Calculations on the Au$_5$Ag$_2$Al(100) surface (Pbam) (5.6 Å thick) with PBEsol yield a density of states within about 0.2 eV of the Fermi level of 0.378 states/eV per atom.
Calculations on Ba3Nb2SnO9 (P-3m1) with PBEsol+DMFT yield a computed band gap of 0.00 eV.
With BLYP, we obtain for the IrPtSn$_4$(101) surface (P4/mmm) (3.7 Å thick) (remark: doubtful: it includes the strain energy of another functional's geometry) a surface energy of 0.41 J/m².
Calculations on the Cs$_2$TlMnCl$_6$(110) surface (Fm$\bar{3}$m) (11.2 Å thick) with r2SCAN+rVV10 (remark: doubtful: it includes the strain energy of another functional's geometry) yield a surface energy of 0.27 J/m².